| compound | case | functional | remark | result |
|---|---|---|---|---|
| SiO2/Si(001) | P on Si's site with added H (charge +2; 2.7 Å into the Si from the interface; nearest its centre are H at 2.0 Å, P at 2.0 Å and Si at 2.0 Å) in a stack | PBEsol on HSE06 geometries | atoms' shifts narrowly missed their lab check; one small model of the interface | initial-state Si 2p binding energy shift due to the defect, for a single atom 3.1 Å from the defect centre 1.13 eV; initial-state Si 2p binding energy shift due to the defect, for a single atom 3.2 Å from the defect centre 0.75 eV; initial-state O 1s binding energy shift due to the defect, for a single atom 3.5 Å from the defect centre 1.18 eV; initial-state Si 2p binding energy shift due to the defect, for a single atom 3.6 Å from the defect centre 0.66 eV; initial-state Si 2p binding energy shift due to the defect, for a single atom 3.7 Å from the defect centre 0.85 eV; initial-state Si 2p binding energy shift due to the defect, for a single atom 4.1 Å from the defect centre 0.69 eV |
| Si3N4 on polar GaN surfaces | N vacancy (charge +1; 4.0 Å into the amorphous Si3N4 from the interface at the N face (000-1) of GaN; nearest its centre are Si at 1.3 Å, N at 2.1 Å and Si at 2.1 Å) in a stack | PBEsol on HSE06 geometries | atoms' shifts narrowly missed their lab check; one small model of the interface | initial-state Si 2p binding energy shift due to the defect, for a single atom 1.3 Å from the defect centre 1.02 eV; initial-state N 1s binding energy shift due to the defect, for a single atom 2.1 Å from the defect centre 2.09 eV; initial-state Si 2p binding energy shift due to the defect, for a single atom 2.1 Å from the defect centre 0.25 eV; initial-state N 1s binding energy shift due to the defect, for a single atom 2.3 Å from the defect centre 1.04 eV; initial-state Si 2p binding energy shift due to the defect, for a single atom 2.4 Å from the defect centre 0.53 eV; initial-state N 1s binding energy shift due to the defect, for a single atom 2.6 Å from the defect centre 0.45 eV |
| Si4O5N2/Si(001) | Si dangling bond (backed by three Si, a model of the Pb1 centre) with added O (charge -1; 0.2 Å into the Si from the interface; nearest its centre are O at 0.8 Å, Si at 0.8 Å and Si at 2.4 Å) in a stack | PBEsol on HSE06 geometries | atoms' shifts narrowly missed their lab check; one small model of the interface | initial-state Si 2p binding energy shift due to the defect, for a single atom 0.8 Å from the defect centre -0.03 eV; initial-state Si 2p binding energy shift due to the defect, for a single atom 2.4 Å from the defect centre -0.37 eV; initial-state O 1s binding energy shift due to the defect, for a single atom 2.5 Å from the defect centre -0.88 eV; initial-state Si 2p binding energy shift due to the defect, for a single atom 2.7 Å from the defect centre -0.32 eV; defect-induced Si 2p core-level binding energy shift (initial-state approximation, mean of 2 atoms at 2.8 Å from the defect centre) -0.40 eV; initial-state N 1s binding energy shift due to the defect, for a single atom 3.0 Å from the defect centre -0.93 eV |
| SiO2 on Si0.5Ge0.5(001) biaxially strained to the Si lattice constant | O vacancy (charge 0; 2.2 Å into the amorphous SiO2 from the interface; nearest its centre are Si at 1.3 Å, Si at 1.4 Å and O at 2.3 Å) in a stack | PBEsol on HSE06 geometries | atoms' shifts narrowly missed their lab check; one small model of the interface; the alloy is an ordered stand-in | initial-state Si 2p binding energy shift due to the defect, for a single atom 1.3 Å from the defect centre -0.03 eV; initial-state Si 2p binding energy shift due to the defect, for a single atom 1.4 Å from the defect centre -0.04 eV; initial-state O 1s binding energy shift due to the defect, for a single atom 2.3 Å from the defect centre 0.04 eV; defect-induced O 1s core-level binding energy shift (initial-state approximation, mean of 2 atoms at 2.4 Å from the defect centre) 0.10 eV; initial-state O 1s binding energy shift due to the defect, for a single atom 2.5 Å from the defect centre 0.03 eV; defect-induced O 1s core-level binding energy shift (initial-state approximation, mean of 2 atoms at 2.6 Å from the defect centre) -0.01 eV |
| Ru(0001)/a-SiO2/Ru(0001) stack with 1.1 extra O atoms per nm² | N on O's site (4.4 Å into the amorphous SiO2 from the electrode's outer plane; nearest its centre are N at 0.0 Å, Si at 1.7 Å and Si at 1.7 Å) in a stack | PBEsol on r²SCAN geometries | atoms' shifts narrowly missed their lab check; one small model of the interface | defect-induced Si 2p core-level binding energy shift (initial-state approximation, mean of 2 atoms at 1.7 Å from the defect centre) -1.56 eV; defect-induced O 1s core-level binding energy shift (initial-state approximation, mean of 2 atoms at 2.7 Å from the defect centre, lower-valued of 2 groups there) -0.97 eV; defect-induced O 1s core-level binding energy shift (initial-state approximation, single atom at 2.7 Å from the defect centre, higher-valued of 2 groups there) -0.84 eV; initial-state O 1s BE shift due to the defect for the atom with the lower of 2 distinct values 2.8 Å from its center -1.00 eV; defect-induced O 1s core-level binding energy shift (initial-state approximation, single atom at 2.8 Å from the defect centre, higher-valued of 2 groups there) -0.75 eV; initial-state O 1s binding energy shift due to the defect, for a single atom 2.9 Å from the defect centre -0.87 eV |